Calculated properties

Calculations on the (101) surface of Bi2O2S (I4/mmm) (7.4 Å film) with GGA-PBE yield an average distance from each atom to its closest neighbor of 2.301 angstrom, a slab thickness d between the centres of the outermost atoms of 5.885 angstrom and a minimum nearest-neighbour distance of 2.162 angstrom.

With GGA-PBE, we obtain for the (100) surface of Ga2PSb (No. 31) (4.1 Å slab) a calculated bandgap energy of 1.61 eV.